* SnGaInPt3La3 [Pm, #6], (100) biaxial strain, ε = -4.5%: PET-OMAD-S (machine-learned potential) volume 21.7 Å³/atom
* Ag2Au3Co3 [Pm, #6]: DFT (PBEsol) volume 14.8 Å³/atom
* PuCeBa2O6 [Fm-3m, #225]: r2SCAN meta-GGA volume 17.2 Å³/atom
* PdNi11V2Ca2 [I4/mmm, #139], under 4 GPa: PET-OMAD-S (machine-learned potential) volume 12.0 Å³/atom
* ZrSn2S4Te2 [P-3m1, #164]: r2SCAN+rVV10 volume 26.0 Å³/atom
* Pd7V [I4/mmm, #139]: GFN1-xTB (tight binding) volume 14.9 Å³/atom
* FeTiGe [P6_3/mmc, #194]: PET-OMat-S (machine-learned potential) volume 13.7 Å³/atom
* GaNi5Ti4 [P4/mmm, #123]: MS1 volume 13.0 Å³/atom